Simulation summary

Ta₂O₅ (tantalum pentoxide) (C2/m) by r2SCAN (remark: without LO-TO splitting) → top optical phonon 861 cm⁻¹
CaGeF₆ (R3̄) by r2SCAN (remark: without LO-TO splitting) → top optical phonon 649 cm⁻¹
CsPb₃LaTe₅ (R3m) by r2SCAN+rVV10 (remark: without LO-TO splitting) → top optical phonon 153 cm⁻¹
Li₂SnGeO₄ (C2) by r2SCAN (remark: without LO-TO splitting) → top optical phonon 753 cm⁻¹
Na4LiMg2AlF12 (R3) by r2SCAN (remark: without LO-TO splitting) → top optical phonon 647 cm⁻¹
BiSeCl (Pnma) by r2SCAN+rVV10 (remark: without LO-TO splitting) → top optical phonon 223 cm⁻¹
Pb₂SnClF₅ (Cm) by r2SCAN+rVV10 (remark: without LO-TO splitting) → top optical phonon 384 cm⁻¹
AsSeI (P2₁/c) by r2SCAN+rVV10 (remark: without LO-TO splitting) → top optical phonon 266 cm⁻¹